crystal  space group  system  method  result
IrCu2Ag  No. 99  -  r2SCAN  volume 13.6 Å³ per atom
K2Cu4Fe2S5  No. 139  double counting: fixed, bands: pbesol, kelvin: 600  PBEsol+DMFT at 600 K with a fixed double counting  share of the density of states projected onto magnetic ions at the poorer gap edge in dynamical mean-field theory (0 if there is no gap or a wide band sets it) 0.00 %
BaBi2SnS6  P21/m  -  r2SCAN  volume 25.1 Å³ per atom
sodium aluminum dioxide (100)  No. 92  -  r2SCAN+rVV10  surface energy σ 1.45 J m⁻²